First-principles data

Compound, Case, Method, Remark, "Ga 1s binding energy shift in the initial-state approximation, relative to the Ga mean in the pristine film [eV]", Initial-state ΔBE(Ga 1s) vs. the same atom without the defect [eV]
a-InGaZnO4 cooled at a rate of 3 × 10¹² K/s, "Ga atom (bonded to 4 O; 2.31 Å from the defect) at interstitial H (charge +1; as a hydroxyl; nearest metals Ga at 2.3 Å, Ga at 2.6 Å, In at 2.8 Å, In at 3.1 Å and In at 3.1 Å)", DFT (r2SCAN), "not checked against measurements; a learned potential made the glass; without the cell's charged background, about 0.2 eV higher per unit of positive charge; with the core hole its sign may differ", 0.51, 0.28